Computed values

- bare (0001)-oriented Ru, band of the antisymmetric C-H stretch of CH3 bonded to three Ru (2 modes per cell) at the reacting site after the step GaMe3 → GaMe2* + Me*, 1.0 nm² cell: r2SCAN+rVV10 (remark: such values missed their lab check in r2SCAN+rVV10; the product may have lower forms) harmonic wavenumber of the band's lowest mode 2828 cm-1, harmonic wavenumber of the band's highest mode 2860 cm-1
- hexagonal GaN (P63mc) with Ti substituting for 6.25% of the Ga atoms (2.7×10²¹ cm⁻³), periodic array of neutral dopants, at the undoped r2SCAN lattice, site symmetry m, no spin-orbit coupling: HSE06 on r2SCAN geometries (remark: not checked against measurements; another form is close in energy, and other methods may prefer it) magnetic moment per dopant 1 μB, magnetic moment on Ti 0.85 μB, magnetic moment on Ti's neighbors -0.03 μB
- monoclinic ZrO<sub>2</sub> (P2<sub>1</sub>/c, #14), Sc substituting for Zr, charge 0, spin 1/2, about C1 symmetry, nucleus: O with 2 Zr at 2.02 to 2.05 Å and 1 Sc at 2.15 Å, 2.74 Å from the atom with the most spin: r2SCAN on HSE06 geometries (remark: a lower, rearranged state exists) quadrupole coupling eQVzz/h of ¹⁷O 0.98 MHz, net spin on the atom (in its Voronoi cell) 0.047 electrons
- bare (110)-oriented W, band of the umbrella of CH3 bonded to Si (one mode per cell) at the reacting site after the step SiMe3(NMe2) → SiMe3* + NMe2*, 1.1 nm² cell: rev-vdW-DF2 (remark: such values missed their lab check in r2SCAN+rVV10; the product may have lower forms) harmonic wavenumber 1198 cm-1
- α-quartz SiO<sub>2</sub> (P3<sub>2</sub>21, #154), C–Mg complex (C<sub>Si</sub>–Mg<sub>Si</sub>), in its lowest form at each charge: HSE06 hybrid DFT (remark: the supercell may bias an open shell's anisotropy; depends on the cell's size; not checked against measurements) transition level above the valence band top at a hydrostatic volume change of -1.5% (0/-1) 2.408 eV, transition level above the valence band top at a hydrostatic volume change of +1.5% (0/-1) 2.300 eV, transition level above the valence band top at -2% biaxial strain in the (001) plane (0/-1) 2.334 eV, transition level above the valence band top at +2% biaxial strain in the (001) plane (0/-1) 2.416 eV, transition level above the valence band top at -1% strain under uniaxial stress along [100] in the most favourable orientation (0/-1) 2.338 eV, transition level above the valence band top at +1% strain under uniaxial stress along [100] in the most favourable orientation (0/-1) 2.348 eV
- amorphous InGaZnO_x (In/Ga/Zn molar ratio 3/2/1), O atom (bonded to 1 In, 1 Ga and 1 Zn; 2.52 Å from the defect) at interstitial H (charge +1; as a hydroxyl; nearest metals Ga at 2.4 Å, Zn at 2.7 Å, In at 2.7 Å, Ga at 2.8 Å and In at 3.2 Å): HSE06 on r2SCAN geometries (remark: such values missed their lab check; a learned potential made the glass) quadrupole coupling C_Q of ¹⁷O 5.07 MHz
- gaseous SeCl(NCO), name: chloro(isocyanato)selenium: binary-encounter-Bethe (BEB) theory on G0W0 levels//ωB97X-D3(BJ) (remark: not checked against measurements) electron-impact ionization rate coefficient (Maxwellian electrons, kT = 2 eV) 3e-16 m³/s, electron-impact ionization rate coefficient (Maxwellian electrons, kT = 3 eV) 2.3e-15 m³/s, electron-impact ionization rate coefficient (Maxwellian electrons, kT = 5 eV) 1.5e-14 m³/s, electron-impact ionization rate coefficient (Maxwellian electrons, kT = 10 eV) 7.9e-14 m³/s
- WCl5 adsorbed on Si(100)-(2×1), with one NH2 and one H on each dimer, and every NH2 on the same side of the row, coverage 0.85 per nm², intact: r2SCAN+rVV10 (remark: the gap nearly closes, so it's sensitive to the cell and method) net Bader charge on the adsorbate -0.23 e, vacuum level shift on adsorption 0.91 eV, magnitude of the adsorbate's Hirshfeld spin moment 0.99 μB